$\mathrm{Au_{C}}$ in carbon in Fd-3m, cubic (defect charge -1, spin moment 2 μ$_{B}$, concentration 1·10²⁰ cm⁻³, neglecting scattering by free electrons and holes) was studied in r²SCAN + T-matrix and Boltzmann transport (remark: this method missed its lab check on dopants that give free carriers; leaves out scattering by the defect's spin or reorientation; rough, as its spin state depends on the k-points), where its phonon thermal conductivity at 300 K with the defect's mass mismatch but unchanged force constants equals 491 W/(m·K) and its phonon thermal conductivity at 300 K with defect-induced force-constant changes but no mass difference equals 389 W/(m·K).

Within HSE06 (partly with r²SCAN force constants) + T-matrix and Boltzmann transport, $\mathrm{Sb_{Mg}}$ in periclase (magnesium monoxide) (q = +1, defect density 1×10²⁰ cm⁻³, without phonon-carrier scattering) (remark: the same calculation in r2SCAN missed its lab check on dopants that give free carriers; the defect's scattering is probably a little low) is found to have a phonon thermal conductivity at 300 K with defect-induced force-constant changes but no mass difference of 41.9 W/(m·K).

$\mathrm{F_{i}}$ in zinc-blende boron nitride (q = -1, defect density 1×10²⁰ cm⁻³, without phonon-carrier scattering) was studied in HSE06 (partly with r²SCAN force constants) + T-matrix and Boltzmann transport (remark: the same calculation in r2SCAN missed its lab check on dopants that give free carriers; the defect's scattering is probably a little low), where its phonon thermal conductivity at 300 K including only the defect's force-constant perturbation and not its mass equals 381 W/(m·K).

$\mathrm{Au_{Si}}$ in 4H-carborundum (hexagonal Si position in the 4H lattice, charge q = -1, 2 unpaired e⁻, free-carrier scattering omitted, directional avg.) was studied in PBEsol (partly with r²SCAN force constants) + T-matrix and Boltzmann transport (remark: the same calculation in r2SCAN missed its lab check on dopants that give free carriers; the defect's scattering is probably a little low; leaves out scattering by the defect's spin or reorientation; rough, as it's largely extrapolated to long waves; from a small supercell, whose images affect the defect strongly; rough, as its distortion may be an artifact of one k-point; the force constants are rough; sensitive to a small gap between the defect's levels), where its k$_{L}$ (300 K, defect conc. 1e21 cm⁻³) equals 24.3 W/(m·K).